First-principles data

| crystal | space group | system | functional | remark | principal HFCC A(⁷³Ge), smallest in magnitude [MHz] | intermediate-magnitude principal value of the ⁷³Ge hyperfine tensor [MHz] | principal ⁷³Ge HFCC of greatest magnitude [MHz] |
|---|---|---|---|---|---|---|---|
| rutile GeO2 | P42/mnm | Si on Ge's site next to a vacancy of Ge, charge -3, spin 1/2, about C1 symmetry, nucleus: Ge with 6 O at 1.85 to 1.96 Å, 3.66 Å from the atom with the most spin | hybrid DFT (HSE06) | the isotropic part lacks core polarization | 1.25 | 1.35 | 1.37 |